We ran r2SCAN+U on Rb2YPuO6 [No. 225] and found that its Rb 4p PDOS per atom integrated over occupied states is 5.9, its occupied Rb 4p band centre relative to the VBM is -8.48 eV, its Y 4d PDOS per atom integrated over occupied states is 1.2, its occupied Y 4d band centre relative to the VBM is -2.22 eV, its Pu 6d PDOS per atom integrated over occupied states is 1.7 and its occupied Pu 6d band centre relative to the VBM is -2.74 eV. When Ba2Mg6Si3 [P-62m] is calculated with DFT (r2SCAN), the average Ba Bader charge is 1.19 e, the average Mg Bader charge is 1.25 e and the average Si Bader charge is -2.85 e. We ran DFT (r2SCAN) on KEuP4O12 [No. 4] and found that its Pugh's ratio B/G is 1.36, its speed of sound (longitudinal) is 5.35 km/s, its transverse speed of sound is 3.26 km/s, its Debye-averaged speed of sound is 3.60 km/s, its T_Debye is 450 K and its minimum lattice thermal conductivity is 1.2 W m⁻¹ K⁻¹. When Li3AlN2 (lithium aluminum nitride) [No. 206] is calculated with DFT (r2SCAN), the bandgap pressure coefficient α_P is 3.3 meV/GPa, the computed ∂E_g/∂(ln V) is -0.38 eV, the computed rate of change of the minimum vertical gap with the natural logarithm of volume is -0.35 eV and the bulk modulus B is 112 GPa.